{"formula": "low-density a-InGaZnO4 (ρ = 5.24 g/cm³)", "case": "O atom (bonded to 2 Ga and 1 Zn at 1.80 to 1.91 Å), defect-free, quenched sample 2", "xc": "HSE06 on r²SCAN geometries", "remark": "such values missed their lab check; a learned potential made the glass", "¹⁷O quadrupolar coupling constant C_Q [MHz]": 5.67}